Compound; Symmetry; System; Functional; Result
La3Zn2Ga; P4/mmm; -; HISS; density of states within about 0.4 eV of the Fermi level 0.747 states/eV per atom
niobium pentoxide; C2/m, #12; niobium-site yttrium (Y_Nb), 1 in every 8 substituted; hybrid DFT (HSE06); "lattice constant a 9.110 Å; lattice constant b 6.614 Å; mean distance from the doped site to its 5 nearest neighbours 2.182 Å; change in volume per atom 12.26 %"